Computed values

SrMgZn (P-6m2)
functional: DFT-PBEsol
density of states within about 0.4 eV of the Fermi level: 0.763 states/eV per atom

Hf$_4$NbC$_2$N$_3$ (Cm), neutral Hf monovacancy (VHf) (site 2 of 4), 30 atoms per supercell
functional: DFT-HSE06
density of states within about 0.4 eV of the Fermi level: 0.189 states/eV per atom

Sc3Rh4Cu (R-3m), neutral Sc-on-Rh antisite (14-fold site), 32-atom cell
functional: DFT-PBEsol
density of states within about 0.4 eV of the Fermi level: 0.431 states/eV per atom

PdNi$_2$Sn$_4$ (R-3m), neutral Sn interstitial (Sn$_{\mathrm{i}}$), 28 atoms per supercell
functional: BEEF-vdW
density of states within about 0.4 eV of the Fermi level: 0.365 states/eV per atom

AlTa<sub>3</sub>C<sub>2</sub> (#194), Bi incorporated on the Al sublattice, on 1 of 8 sublattice sites
functional: HSEsol
density of states within about 0.4 eV of the Fermi level: 0.200 states/eV per atom

Ta$_3$V$_7$Ge$_6$ (P-62m)
functional: vdW-DF2
density of states within about 0.4 eV of the Fermi level: 0.722 states/eV per atom

HfZr$_3$S$_6$ (C2/m), Te-for-S substitution (TeS) (site 2 of 2), substituted fraction x = 1/18
functional: DFT-r2SCAN
remark: doubtful: the cells may differ in a second way, such as a distortion that only some of them made, so their differences needn't come from the stated change
density of states within about 0.4 eV of the Fermi level: 0.339 states/eV per atom

TaS$_2$, N-for-S substitution (NS) in a sheet, 12.5% N doping
functional: DFT (LDA)
density of states within about 0.4 eV of the Fermi level: 0.365 states/eV per atom

TiPt8 (I4/mmm), Au substituting for Ti, 20% Au
functional: HSE12s
density of states within about 0.4 eV of the Fermi level: 0.733 states/eV per atom

Mg$_2$LaCo$_9$ (R-3m)
functional: AM05
density of states within about 0.4 eV of the Fermi level: 1.269 states/eV per atom
spin polarisation near the Fermi level: -63.39 %
largest spin moment on one atom: 1.436 μB

ScZn$_2$ (P-62m), W-for-Sc substitution (WSc), substituted fraction x = 1/9
functional: DFT-HSE06
density of states within about 0.4 eV of the Fermi level: 0.368 states/eV per atom

Sc$_5$S$_6$ (C2/m)
functional: DFT-HSE06
density of states within about 0.4 eV of the Fermi level: 0.337 states/eV per atom

Ta$_3$W$_3$Mo (Cm), Bi-for-W substitution (BiW) (site 1 of 3), substituted fraction x = 1/12
functional: DFT (LDA)
density of states within about 0.4 eV of the Fermi level: 0.678 states/eV per atom

Ti3VC2 (P63/mmc), neutral V-on-Ti antisite (6-fold site), 48-atom cell
functional: DFT-PBEsol
remark: doubtful: the cells may differ in a second way, such as a distortion that only some of them made, so their differences needn't come from the stated change
density of states within about 0.4 eV of the Fermi level: 0.721 states/eV per atom

Ge$_3$Si$_6$C (Imm2), neutral antisite Si on the Ge sublattice (SiGe) (site 1 of 3), 50 atoms per supercell
functional: DFT-PBEsol
density of states within about 0.4 eV of the Fermi level: 0.096 states/eV per atom

MgY$_2$N (P6$_3$/mmc), Co-for-Mg substitution (CoMg), substituted fraction x = 1/8
functional: HSEsol
density of states within about 0.4 eV of the Fermi level: 0.530 states/eV per atom
spin polarisation near the Fermi level: -7.41 %
net spin moment of the cell: 7.793 μB
largest spin moment on one atom: 1.986 μB

Sr2RuRhSi2 (P-4m2), neutral B interstitial, 24-atom cell
functional: HISS
density of states within about 0.4 eV of the Fermi level: 0.296 states/eV per atom

Sn$_2$GeSi (P-6m2)
functional: DFT-PBEsol
density of states within about 0.4 eV of the Fermi level: 0.080 states/eV per atom

VMo4GeSi2 (I4/mcm)
functional: HSEsol
density of states within about 0.4 eV of the Fermi level: 0.415 states/eV per atom

ZrAgZnSn (Pmmm)
functional: HSE12
density of states within about 0.4 eV of the Fermi level: 0.268 states/eV per atom

VMoAs$_4$ (Cm), P-for-As substitution (P$_{\mathrm{As}}$) (next to 3 As, 2 Mo and 1 V), substituted fraction x = 1/24
functional: DFT-r2SCAN
density of states within about 0.4 eV of the Fermi level: 0.423 states/eV per atom

La$_3$Pd (Pnma)
functional: TASK
density of states within about 0.4 eV of the Fermi level: 1.020 states/eV per atom

MgNi$_2$ (Fd-3m)
functional: DFT-PBEsol
density of states within about 0.4 eV of the Fermi level: 0.898 states/eV per atom

CaPt2B2C (I4/mmm), neutral B vacancy, 30-atom cell
functional: DFT-PBEsol
density of states within about 0.4 eV of the Fermi level: 0.225 states/eV per atom

TaNb$_3$W$_2$C$_3$ (P3m1), neutral W monovacancy (VW) (site 2 of 2), 36 atoms per supercell
functional: DFT-PBEsol
density of states within about 0.4 eV of the Fermi level: 0.454 states/eV per atom

Mg4Rh7As6 (Im-3m), neutral Mg-on-As antisite, 34-atom cell
functional: DFT-HSE06
density of states within about 0.4 eV of the Fermi level: 0.226 states/eV per atom

Ti5Nb3C4 (Cm), neutral Ti vacancy (site 1 of 4), 24-atom cell
functional: SOGGA
density of states within about 0.4 eV of the Fermi level: 0.628 states/eV per atom

TaPd$_6$Te (P4/mmm), neutral Pd monovacancy (VPd) (next to 8 Pd, 2 Ta and 2 Te), 32 atoms per supercell
functional: r2SCAN+SOC
density of states within about 0.4 eV of the Fermi level: 0.478 states/eV per atom

Ta$_2$NbIn$_2$S$_6$ (C2), neutral S interstitial (S$_{\mathrm{i}}$), 33 atoms per supercell
functional: DFT-HSE06
density of states within about 0.4 eV of the Fermi level: 0.233 states/eV per atom

Sc$_8$CAs$_3$S$_3$ (R-3m)
functional: DFT-PBEsol
density of states within about 0.4 eV of the Fermi level: 0.515 states/eV per atom

HfZr3CN3 (P4mm), neutral Zr-on-Hf antisite, 32-atom cell
functional: MS1
density of states within about 0.4 eV of the Fermi level: 0.283 states/eV per atom

Co$_3$Cu$_4$ (R3m), Au-for-Cu substitution (AuCu) (site 3 of 4), 25% Au doping
functional: optB86b-vdW
density of states within about 0.4 eV of the Fermi level: 0.789 states/eV per atom
spin polarisation near the Fermi level: -57.54 %
net spin moment of the cell: 4.728 μB
largest spin moment on one atom: 1.622 μB